ordered Al0.75In0.25N (space group #8), +1.5% uniaxial strain along [010] by mBJ -> me* 0.30 mₑ
elpasolite K2NaAlF6 by DFT (PBE) -> me* 0.54 mₑ
ordered Sn0.25Ge0.75O2 (space group #71), +0.8% uniaxial strain along [010] by PBE+D3(BJ) -> me* 0.20 mₑ
ordered In0.5Al0.5N (space group #33), +1% uniaxial strain along [010] by DFT-LDA -> me* 0.21 mₑ
BaMgOSe (space group Pm) by DFT (PBE) -> me* 0.38 mₑ
NaNbO2S (space group P4/mmm) by DFT (PBEsol) (remark: doubtful) -> me* 0.24 mₑ
CdSn2O5 (space group #63) by DFT (PBEsol) (remark: doubtful: the gap is so narrow that the bands may be inverted) -> me* 0.16 mₑ
ScAgF4 (space group #166) by DFT (PBE) -> me* 0.66 mₑ
Ti5SiN8 (space group F-43m) by DFT (PBE) -> me* 0.26 mₑ
4H-SiC, +1.6% biaxial strain in the (11-20) plane, other dimensions held by GFN1-xTB (tight binding) -> me* 0.54 mₑ; vs lab value: unstrained SiC (4H, P63mc): electron mass 0.36 m_e (300 K)
Y2SiGeO7 (space group #8), -2% uniaxial strain along [010] by r2SCAN meta-GGA -> me* 0.49 mₑ
ordered AlAs0.5Sb0.5 (space group #115) by DFT (PBEsol) -> me* 0.13 mₑ
MgZnSe2 (space group P3m1) by DFT (PBE) -> me* 0.13 mₑ
GaAl6Sb7 (space group R3m) by r2SCAN meta-GGA -> me* 0.09 mₑ
LaYAl2O6 (space group #155) by r2SCAN meta-GGA -> me* 1.27 mₑ
MgZnGe2O6 (space group R3) by DFT (PBE) -> me* 0.28 mₑ
ordered Cd0.25Zn0.75Te (space group #8), -2.25% biaxial strain in the (001) plane by GLLB-SC -> me* 0.11 mₑ
h-BN, +3% uniaxial strain along [0001], other dimensions held by DFT-LDA -> me* 0.55 mₑ
MgLaInO4 (space group #107), on the lattice of MgLaYO4 by DFT (PBEsol) -> me* 0.26 mₑ
Pb2SnTiO6 (space group R3m) by DFT (PBEsol) -> me* 0.85 mₑ
ordered W0.75Mo0.25O3 (space group #25), +0.8% uniaxial strain along [010] by DFT (PBE) (remark: doubtful) -> me* 0.24 mₑ
P2Se5 (space group #43), -2.4% biaxial strain in the (100) plane by DFT (PBEsol) (remark: doubtful) -> me* 0.57 mₑ
ordered W0.5Mo0.5Te2 (space group #187) by GLLB-SC -> me* 0.47 mₑ
ordered Sc0.25In0.25Al0.5N (space group #39) by DFT (PBEsol) -> me* 0.28 mₑ